Within HSE06 ΔSCF on r2SCAN+rVV10 geometries, a C atom (in a molecule with no bond to the surface; bonded to 4 C) of intact adsorbed tBuCOOH on OH-terminated amorphous SiO2 (4.1 OH nm⁻²) (areal coverage of 0.69 per square nanometer) (remark: not checked against measurements; one small patch, and a learned potential made the glass; the surface is metastable, as it has a lower form) is found to have a core-level C 1s binding-energy shift (relative to C bonded to 4 C in gaseous tBuCOOH) of -0.34 eV.